{"compound": "amorphous In-Ga-Zn oxide (In:Ga:Zn = 3:1:1)", "system": "In atom (bonded to 6 O; 3.61 Å from the defect) at interstitial H (charge -1; as H on metal; nearest metals Zn at 1.7 Å, In at 1.9 Å, Zn at 2.3 Å, In at 2.7 Å and In at 3.3 Å)", "method": "r²SCAN", "remark": "such values missed their lab check, which had only other elements; a learned potential made the glass; usually not the lowest form at this charge; includes a lasting rearrangement of the glass", "quadrupole coupling C_Q of ¹¹⁵In [MHz]": 113, "field-gradient asymmetry η": 0.28}